AM05 run on NaAgLi2ZrO4 (space group Cm) (remark: doubtful: it includes the strain energy of another functional's geometry) finished: energy of mixing from Na2Li2ZrO4 and Ag2Li2ZrO4 in the C2/m structure = 2.864 meV/atom